{"formula": "Ru interface diffusion at the Cu(111) ∥ Ti(0001) CSL interface", "case": "4:3 coincidence cell, rotation angle 30°, Ti strained by -0.6% and -0.6%", "xc": "r²SCAN", "remark": "this method missed its lab check; an idealized interface; metastable, as the host can rebuild around the defect", "migration energy of the Ru–vacancy pair on Cu sites along [-101] [eV]": 1.12, "migration energy of the Ru–vacancy pair on Cu sites along [1-21] [eV]": 1.12}